Computed values

Crystal  Symmetry  Case  Theory  Remark  Result
Zr$_{2}$TiSnS$_{8}$  P2/m  S-site N (site 2 of 4), substitution level 1/16  r2SCAN+D3(BJ)  -  lattice constant a 6.271 Å; lattice constant b 3.584 Å; lattice constant c 11.39 Å; mean distance from the doped site to its 3 nearest neighbours 2.065 Å; change in volume per atom -2.972 %
Hg$_{2}$Zn$_{5}$S$_{6}$Se  P1  -  r2SCAN  -  lattice constant a 3.911 Å; lattice constant b 6.832 Å; lattice constant c 11.87 Å
chalcopyrite ZnSnAs2  I-42d  Cu substituting for Zn, 1 in 8  r2SCAN  -  lattice constant a 5.834 Å; lattice constant c 11.79 Å; mean distance from the doped site to its 4 nearest neighbours 2.377 Å; change in volume per atom -0.842 %
chalcostibite CuSbS2  Pnma  Au substituting for Sb, 1 in 8  r2SCAN  -  lattice constant a 6.107 Å; lattice constant b 3.767 Å; lattice constant c 14.71 Å; mean distance from the doped site to its 3 nearest neighbours 2.366 Å; change in volume per atom 0.701 %
Zr$_{3}$AlC$_{2}$ MAX phase  -  C-site O, 25% O substitution  r2SCAN  -  lattice constant a 3.301 Å; lattice constant c 19.93 Å; mean distance from the doped site to its 6 nearest neighbours 2.367 Å; change in volume per atom -2.081 %
Cs$_{2}$TaBrI$_{5}$  I4mm  Br-site Se, substitution level 1/4  r2SCAN  -  lattice constant a 8.214 Å; lattice constant c 11.48 Å; mean distance from the doped site to its nearest neighbour 2.318 Å; change in volume per atom 0.172 %
TiCo$_{4}$Pt  F$\bar{4}$3m  Co-site Ni, substitution level 1/16  r2SCAN  doubtful  lattice constant a 6.663 Å; mean distance from the doped site to its 6 nearest neighbours 2.372 Å; change in volume per atom -0.102 %
Nb$_{4}$GeC$_{2}$Sb  P$\bar{6}$m2  -  r2SCAN  -  lattice constant a 3.320 Å; lattice constant c 12.70 Å
RbNaSe  P4/nmm  -  HSE06  -  lattice constant a 4.878 Å; lattice constant c 7.885 Å; density 3.318 g/cm³; mean distance to the nearest neighbour 3.125 Å; shortest distance between two atoms 2.941 Å
tetragonal ZnV$_{2}$O$_{4}$  -  Zn-site Co, substitution level 1/4  r2SCAN  not the ground state  lattice constant a 5.937 Å; lattice constant c 8.350 Å; mean distance from the doped site to its 4 nearest neighbours 1.950 Å; change in volume per atom 0.191 %
Rb$_{2}$PdO$_{2}$  Cmc2$_{1}$  Rb-site Ba (4-fold site), substitution level 1/12  HSE06  -  lattice constant a 3.249 Å; lattice constant b 11.11 Å; lattice constant c 10.22 Å; mean distance from the doped site to its 4 nearest neighbours 2.603 Å; change in volume per atom 0.003 %
Mn$_{2}$CoGa  F$\bar{4}$3m  Ga-site Si, substitution level 1/8  r2SCAN  -  lattice constant a 5.888 Å; mean distance from the doped site to its 8 nearest neighbours 2.504 Å; change in volume per atom -0.221 %
Pd$_{9}$CuBi$_{2}$  P4/mmm  Bi-site Sb, substitution level 1/4  r2SCAN  -  lattice constant a 4.032 Å; lattice constant c 11.83 Å; mean distance from the doped site to its 12 nearest neighbours 2.843 Å; change in volume per atom -0.993 %
AgHS  Aem2  -  r2SCAN+D3(BJ)  -  lattice constant a 4.807 Å; lattice constant b 7.436 Å; lattice constant c 6.077 Å; density 4.310 g/cm³; mean distance to the nearest neighbour 1.695 Å; mean spacing of the layers 4.807 Å
Sc3TiN4  Cmmm  -  r2SCAN  -  lattice constant a 6.259 Å; lattice constant b 8.834 Å; lattice constant c 3.122 Å
KIBr$_{2}$  R$\bar{3}$m  -  r2SCAN  -  lattice constant a 5.234 Å; lattice constant c 24.64 Å